Formula	Case	Method	Remark	Result
amorphous In-Ga oxide (In:Ga = 1:5)	Ga atom (bonded to 5 O; 3.92 Å from the defect) at an O vacancy (charge 0; the missing O was bonded to 1 In and 2 Ga; nearest metals In at 1.4 Å, Ga at 1.5 Å, Ga at 2.5 Å, In at 3.4 Å and Ga at 3.6 Å)	DFT-r2SCAN	such values missed their lab check; a learned potential made the glass	⁷¹Ga quadrupolar coupling constant C_Q 13.7 MHz; EFG asymmetry parameter η 0.75
amorphous oxide with a metal composition of In:Ga:Zn = 1:4:1	Ga atom (bonded to 4 O at 1.84 to 1.92 Å), defect-free, quenched sample 5	r²SCAN with semicore states	such values missed their lab check; a learned potential made the glass	⁷¹Ga quadrupolar coupling constant C_Q 25.2 MHz